## monoclinic Ag2 O3 Te1 (P21/c, monoclinic), (001)-oriented surface, 10.8 Å film
hybrid DFT (HSE06) results
electron affinity: 2.83 eV

## tetragonal Ag1 Cl7 Cs2 (I4/mmm, tetragonal), (010)-oriented surface, 3.8 Å film
PBEsol+D3(BJ) results
electron affinity: 5.86 eV